Formula  Symmetry  Theory  Shear modulus of elasticity [GPa]  Modulus of elasticity [GPa]
Ba2PBr  R-3m  r2SCAN+rVV10  17.7  45
tetragonal Cu$_{2}$SrGe$_{2}$  I4/mmm  r²SCAN  48  120